MnAsTe3 [R-3]; r²SCAN+rVV10; net magnetization: 0.00 μB per atom
gadolinium iridium boride (GdIr4B) [Cmmm]; DFT-r2SCAN; net magnetization: 1.16 μB per atom
delafossite LaCuO2 [R-3m]; r²SCAN+D4; net magnetization: 0.00 μB per atom
rubidium sodium cadmium oxide (RbNaCdO2) [Pnma]; DFT-HSE06; net magnetization: 0.00 μB per atom
Li2SiF6 [P-31m]; r²SCAN0; net magnetization: 0.00 μB per atom
Li2(IO3)2(O2) [P1]; DFT-PBEsol (remark: the magnetic order is undecided); net magnetization: 0.08 μB per atom
lithium bismuth sulfide (LiBiS2) [R-3m]; r²SCAN+D4; net magnetization: 0.00 μB per atom
sodium lithium copper sulfide (Na3LiCu2S3) [P4/nmm]; DFT-r2SCAN; net magnetization: 0.00 μB per atom
calcium actinium vanadium oxide (CaAcV2O6) [Pmn2_1]; DFT-r2SCAN; net magnetization: 0.00 μB per atom
InThNSe2 [P2_1/m]; DFT-r2SCAN; net magnetization: 0.00 μB per atom
strontium copper platinum oxide (Sr2CuPtO6) [I4/m]; DFT-r2SCAN; net magnetization: 0.30 μB per atom
bismuth trioxide [P-3m1]; DFT-r2SCAN; net magnetization: 0.00 μB per atom